Computed values

According to r²SCAN, Ba₂Pd₆GaAs in R3̄m, #166 has an electrons per atom (filled shells, Ba 5p) of 6.0, a band centre from the Fermi level (filled shells, Ba 5p) of -13.52 eV, an electrons per atom (filled shells, Pd 4d) of 9.5, a band centre from the Fermi level (filled shells, Pd 4d) of -2.53 eV, an electrons per atom (filled shells, Ga 4s) of 1.2 and a band centre from the Fermi level (filled shells, Ga 4s) of -6.81 eV.
According to r²SCAN+rVV10, CsCdBi in P4/nmm has an electrons per atom (filled shells, Cs 5p) of 6.0, a band centre from the Fermi level (filled shells, Cs 5p) of -9.83 eV, an electrons per atom (filled shells, Cd 4d) of 10, a band centre from the Fermi level (filled shells, Cd 4d) of -8.91 eV, an electrons per atom (filled shells, Bi 6s) of 1.9 and a band centre from the Fermi level (filled shells, Bi 6s) of -10.55 eV.
At the r²SCAN+rVV10 level, Cs4AgAuSb2 in C2/m shows an electrons per atom (filled shells, Sb 5s) of 1.7, a band centre from the valence band top (filled shells, Sb 5s) of -8.22 eV, an electrons per atom (filled shells, Sb 5p) of 4.5 and a band centre from the valence band top (filled shells, Sb 5p) of -1.13 eV.
At the r²SCAN level, BaPd₂In₂Ga in P4/mmm, #123 shows an electrons per atom (filled shells, Ba 5p) of 5.9, a band centre from the Fermi level (filled shells, Ba 5p) of -14.00 eV, an electrons per atom (filled shells, Pd 4d) of 9.3, a band centre from the Fermi level (filled shells, Pd 4d) of -3.28 eV, an electrons per atom (filled shells, In 5s) of 1.3 and a band centre from the Fermi level (filled shells, In 5s) of -5.41 eV.